DFT results

r2SCAN+rVV10 predicts that CuMg2GaS4 [I-4] has an atomic volume of 20.4 Å³/atom.
r2SCAN+rVV10 predicts that MgSO3·5H2O [P1] (no spin) has an atomic volume of 8.2 Å³/atom.